NbW3Se8 (Pmm2), neutral Se-on-W antisite (site 1 of 3), 24-atom cell
functional: PBE+D3(BJ)
mean radial displacement of the defect's first coordination shell (positive outward): 0.098 Å
largest displacement of a host atom: 0.172 Å

Ga3Al3As5Sb (P3m1, #156), Ga_Al^{×} (site 1 of 3), 36-atom cell
functional: GGA-PBE
mean radial displacement of the defect's first coordination shell (positive outward): 0.013 Å
largest displacement of a host atom: 0.019 Å